Calculated properties

Al7BN8 in Cm, substitutional P impurity at the B site (P_B), an ordered alloy
functional: r2SCAN
remark: this charge state isn't settled
shortest P–N bond length, q = -4: 1.86 Å
distance of the P atom from the lattice site, charge -4: 0.68 Å

cubic BN, substitutional P impurity at the B site (P_B)
functional: r2SCAN
shortest P–N bond length, q = +2: 1.61 Å
distance of the P atom from the lattice site, charge +2: 0.00 Å
shortest P–N bond length, q = +1: 1.64 Å
distance of the P atom from the lattice site, charge +1: 0.20 Å
shortest P–N bond length, q = 0: 1.64 Å
distance of the P atom from the lattice site, charge 0: 0.33 Å